Computed values

monoclinic PtNi$_2$IrSc$_2$ (C2/m) by LDA (VWN) (remark: doubtful: it includes the strain energy of another functional's geometry) → Sc$_2$IrNi$_3$–Sc$_2$IrPt$_3$ mixing energy (R-3m endmembers as reference) -54.01 meV per atom